Simulation summary

r²SCAN molecular dynamics run on hydroxylated monoclinic HfO2(-111), with 2.3 terminal OH and 2.3 bridging OH per nm², then modified (OH replaced by Cl: 3.1 per nm²), recoil ejection of Cl from the surface, 1.31 nm² slab at 0 K, Cl launched along the outward normal from 0.28 Å below the top atom, 2 bonds to substrate Hf (remark: not checked against measurements; the fragment may still share charge with the slab where its flight was stopped) finished: threshold recoil energy = 6.55 eV, ratio of the threshold recoil energy to the frozen-atom removal energy = 1.15
optB88-vdW//rev-vdW-DF2 run on CCHCH(O)CH2CC/W(110) (remark: the same calculation in rev-vdW-DF2 missed its lab check) finished: formation energy (against CH4(g), H2O(g) and H2(g)) = 3.35 eV
DD-RSH-CAM run on In4AsP3 in P-43m, O_i, atomically ordered alloy finished: distance from the O atom to its nearest neighbour, P (charge 0) = 1.56 Å
r²SCAN+rVV10 run on Al- and Ta-codoped o-ZrO2 (Pca2₁), Al at 6.25% and Ta at 6.25% of the cation sublattice, 0 GPa, Zr28Al2Ta2O64 quasirandom supercell, single configuration, single domain, 1-axis on the long axis, 3-axis on the polarization vector as defined from cubic fluorite (remark: not checked against measurements) finished: piezoelectric constant d33 = -2.6 pm/V, piezoelectric constant d31 = -6.1 pm/V, piezoelectric constant d32 = -3.0 pm/V, piezoelectric constant d15 = -5.4 pm/V, piezoelectric constant d24 = 10.6 pm/V, piezoelectric constant d33,f of a clamped film (along c) = -4.98 pm/V
DFT (r2SCAN) run on aluminium arsenide (AlAs), Sb_Al finished: unpaired electrons (charge +2) = 0.0, unpaired electrons (charge +1) = 1, unpaired electrons (charge 0) = 0.0, local moment on the Sb atom (charge +1, in its PAW sphere) = 0.10 μB
HSE06 on r²SCAN geometries run on low-density amorphous InGaZnO4 (4.75 g/cm³), O atom (bonded to 1 In, 1 Ga and 1 Zn; 3.28 Å from the defect) at interstitial H (charge -1; as H on metal; nearest metals In at 1.7 Å, In at 3.0 Å, Ga at 3.2 Å, In at 3.3 Å and Zn at 3.6 Å) (remark: such values missed their lab check; a learned potential made the glass; usually not the lowest form at this charge) finished: quadrupole coupling C_Q of ¹⁷O = 5.67 MHz
r²SCAN-D4//ωB97M-V run on gas-phase reaction InH2(iPr) → InH + C3H8 (remark: not checked against measurements; a structure keeps a stray imaginary mode; a lower saddle may have been missed) finished: activation enthalpy at 298 K (one step) = 199.1 kJ/mol
r²SCAN+rVV10 with HSE06 band edges run on α-germanium monotelluride in R3m, Ru_i (remark: a lower state may be missing; spin-orbit coupling matters here, and is left out; less sure for a partly filled d or f shell; a charge may not be stable; this method missed its lab check) finished: transition level above valence band (0/-1) = 0.40 eV, transition level below conduction band (0/-1) = 0.32 eV, transition level above valence band (-1/-2) = 0.50 eV, transition level below conduction band (-1/-2) = 0.22 eV
r²SCAN-D4/SMD//B3LYP-D4 with no outer waters run on the aqueous conversion of [Co(H3SiO4)(OH)(H2O)4] (octahedral, quartet, ligand bound by 1 O, protonated at O ×3) to [Co(H3SiO4)(OH)(H2O)2] (tetrahedral, quartet, ligand bound by 1 O, protonated at O ×3), balanced by liquid water; ligand, in any protonation state: silicate (remark: not checked against measurements) finished: standard Gibbs energy change at 25 °C = 7.5 kJ/mol
PBEsol ΔSCF on r²SCAN+rVV10 geometries run on AlN (10-10) face with all top aluminum sites singly occupied by NH2 and all top nitrogen sites singly occupied by hydrogen, Al atom (in C2H5Al; bonded to C, and to 3 N of the surface) of the adsorbed product of the step N-H* + N-AlEt2* → (N)2AlEt* + C2H6 (earlier: AlEt3 monomer binds at N-H and loses Et as C2H6), adsorption density 1.08 nm⁻² (remark: not checked against measurements; the product may have lower forms) finished: core-level Al 2p3/2 binding-energy shift (relative to Al bonded to 3 C in gaseous AlEt3) = -1.59 eV
r²SCAN-D4//ωB97X-D3(BJ) run on AsHBr + H⁺ + 2e⁻ channel in the electron ionization of gas-phase AsH2Br (remark: not checked against measurements) finished: thermochemical threshold energy at 0 K = 16.45 eV
transition-state theory on HSE06-D3(BJ)//r²SCAN+rVV10 run on amorphous Al2O3 with 7.2 OH per nm², carrying the product of MoCl5 → MoCl4* + Cl* (with one of the surface's O pulled off it and onto the Mo in the product's settled form, so that the unit has no bond to the surface), H2 adsorbed, 1.11 nm² surface unit cell, gas-phase pressure of 10 Pa (remark: not checked against measurements; one patch of a glass that a learned potential made; the precursor's own reaction is doubtful; the slab has a lower form) finished: log10 of the equilibrium fractional coverage by the intact molecule, ignoring reactions (250 °C) = -6.8
r²SCAN+rVV10 run on TiF4 adsorbed at the hydroxylated (001) surface of anatase TiO2, with a terminal OH density of 4.7 nm⁻², 0.78 intact molecules per nm² (remark: not checked against measurements; partly dissociated, with a bond stretched by over 18%; the real surface's reconstruction is left out) finished: adsorption energy (negative if bound) = -1.60 eV
r²SCAN+rVV10 run on clean Si(001)-2×1, with one Ge atom in the nearest like top site that isn't bonded to the site, reaction SiH4(g) → SiH3* + H* (dissociative adsorption) at the two atoms of one dimer (bare Si and bare Si), 2.36 nm² cell finished: Si-Si distance at the transition state (a bond that the reaction forms) = 2.79 Å, H-Si distance at the transition state (a bond that the reaction forms) = 1.61 Å, Si-H distance at the transition state (a bond that the reaction breaks) = 1.71 Å, lower bound on the transition state's imaginary frequency = 172 cm-1
CCSD(T)//PBE0-D3(BJ) run on gas-phase reaction MnCp(C2Me2)(CO)2 → MnCp(CO)2 + butyne, C2Me2: 2-butyne, butyne: 2-butyne (remark: a ground state's spin is unsure) finished: bond dissociation enthalpy at 298 K = 154.0 kJ/mol
DFT-PBEsol run on perovskite SrTiO3 with 1 Ge for Ti in 8 formula units, stress-free, space group R3, pseudocubic axes a ≤ b ≤ c (remark: the same calculation in PBEsol on the r2SCAN+rVV10 structure missed its lab check; its symmetry isn't settled) finished: optical permittivity along a = 6.02, optical permittivity along b = 6.02, optical permittivity along c = 6.02